crystal; space group; theory; result
hexagonal indium gallium aluminum oxide (In2GaAlO6); No. 187; PBEsol; "lowest optical phonon at the zone centre (negative if imaginary) 87.41 cm⁻¹; mean electronic relative permittivity 4.232; mean lattice thermal conductivity at 300 K 21.52 W/(m K); lattice thermal conductivity across the c axis at 300 K 22.99 W/(m K); mean lattice thermal conductivity at 300 K with a single isotope of each element 21.59 W/(m K); long-wavelength refractive index (mean over directions) 2.057"
FrTl2TaO4; I-42m; HISS; lowest optical phonon at the zone centre (negative if imaginary) -60.88 cm⁻¹